| Formula | Case | Functional | Remark | Areal density of contacts from the film's O to the electrode's Pt [per nm²] | Shortest length of contacts from the film's O to the electrode's Pt [Å] | Mean length of contacts from the film's O to the electrode's Pt [Å] | Areal density of contacts from the film's Pb to the electrode's Pt [per nm²] | Shortest length of contacts from the film's Pb to the electrode's Pt [Å] | Mean length of contacts from the film's Pb to the electrode's Pt [Å] |
|---|---|---|---|---|---|---|---|---|---|
| a shorted capacitor of tetragonal (P4mm) PbTiO3 (001) between Pt(001) electrodes | 17 cation planes thick, ending in PbO, fcc Pt strained to fit the film, single domain, with Ba in place of all the outermost cations at its top interface, polarized toward the top interface, at the interface that the polarization points away from | r2SCAN+rVV10 | not checked against measurements | 6.6 | 2.02 | 2.02 | 6.6 | 2.72 | 2.72 |